| compound | space group | system | method | volume in PBE [Å³ per atom] | formation energy in PBE [eV per atom] |
|---|---|---|---|---|---|
| MgTeO$_{4}$ | Cmmm | compare: structure | PBE | 11.63 | -1.541 |
| Ti$_{4}$O$_{5}$ | I4/m | compare: mixture | PBE | 10.19 | -2.697 |